Q: What does HSE06+D3(BJ) give for an isolated sheet of InGaSe2 (uniaxial strain εyy = +1.6%, y in-plane and ⊥ shortest lattice vector) (remark: doubtful)?
A: The electron affinity is 4.21 eV.